Calculated properties

Within r2SCAN with half a core hole, an O atom (neighbours Ga at 1.88 Å (which has 4 O), Ga at 2.03 Å (5 O), In at 2.12 Å (5 O); 2.09 Å from the defect) at an O vacancy (charge +2; the missing O was bonded to 1 In, 1 Ga and 2 Zn; nearest metals Ga at 1.9 Å, In at 2.1 Å, Zn at 2.5 Å, Zn at 2.5 Å and In at 3.7 Å) in amorphous InGaZnO4 (cooled at 3 K/ps) (1 eV broadening, energy scale calibrated to ZnO's measured peak) (remark: not checked against measurements; a learned potential made the glass) is found to have a σ_peak (O K-edge absorption, 1st of 2 peaks) of 1.30 Mb and an O K-edge XANES peak height (absolute cross section, 2nd of 2 peaks) of 0.65 Mb.

Within LAK with a full core hole on r2SCAN geometries, an O atom (neighbours Ga at 1.81 Å (which has 4 O), Ga at 1.89 Å (6 O), In at 2.03 Å (5 O); 2.52 Å from the defect) at an O vacancy (charge 0; the missing O was bonded to 2 In and 2 Ga; nearest metals Ga at 1.8 Å, In at 1.8 Å, Ga at 2.2 Å, In at 2.8 Å and Ga at 3.5 Å) in amorphous indium-gallium oxide (1:2 In:Ga) (convolved with a 1 eV broadening function, energies calibrated on the observed peak of ZnO) (remark: not checked against measurements; a learned potential made the glass; includes a lasting rearrangement of the glass) is found to have a σ_peak (O K-edge absorption, 1st of 2 peaks) of 0.81 Mb and an O K-edge XANES peak height (absolute cross section, 2nd of 2 peaks) of 1.07 Mb.